DFT results

DFT-LDA gives vacancy-compensated Sr-doped Pca2₁ Hf<sub>0.5</sub>Zr<sub>0.5</sub>O<sub>2</sub>, Sr on 3.12% of cation sites and vacancies on 1.56% of O sites ((111) film, in-plane biaxial strain -2%, a single quasi-random Zr<sub>16</sub>Hf<sub>15</sub>SrO<sub>63</sub> configuration) (remark: not checked against measurements) a cell length a of 5.163 Å, a b of 4.970 Å and a lattice constant c of 5.004 Å.
r2SCAN+rVV10 gives zinc blende Al0.75Sc0.25N with Ge on 18.8% of the cation sites and compensating vacancies on 6.25% of the cation sites (stress-free, one quasi-random Al24Sc12Ge9N48 cell) (remark: not checked against measurements) a cell length a of 4.489 Å.
GGA-PBEsol predicts that CaTiO<sub>3</sub> (perovskite, 8 f.u.) with 1 Y-for-Ti and 1 Ta-for-Ti substitutions (most stable configuration found, fully relaxed, P1 symmetry, pseudocubic a ≤ b ≤ c) (remark: not checked against measurements) has an a-axis length of 3.853 Å, a lattice constant b of 3.856 Å, a lattice parameter c of 3.887 Å, a volume per formula unit of 57.74 Å^3, an average inter-octahedral bond angle at the shared anions of 150.3 degrees and a largest cell-angle deviation Δθ<sub>max</sub> from 90° of 1.5 degrees.
DFT-LDA predicts that perovskite SrTiO3 with 1 Y for Ti and 1 F for O in 4 formula units (lowest arrangement found, stress-free, space group P1, pseudocubic axes a ≤ b ≤ c) (remark: not checked against measurements) has an a-axis length of 3.900 Å, a lattice constant b of 3.950 Å, a lattice parameter c of 4.002 Å, a volume per formula unit of 61.64 Å^3, an average inter-octahedral bond angle at the shared anions of 161.5 degrees and a largest cell-angle deviation Δθ<sub>max</sub> from 90° of 0.5 degrees.